Calculated properties

With ωB97M-V/SMD//B3LYP-D4 with no outer waters, we obtain for [Si(C6H4NO2)(OH)3] in aqueous solution (trigonal bipyramidal, singlet, ligand bound by 1 carboxyl O and 1 ring N; ligand, in any protonation state: picolinate) a WBI(Si–O_carboxyl) of 0.55, a Wiberg bond index between Si and the ring N of the ligand of 0.37, a lowest Si–OH Wiberg bond index of 0.66 and a highest Wiberg bond index (WBI) between Si and a hydroxide ligand of 0.72.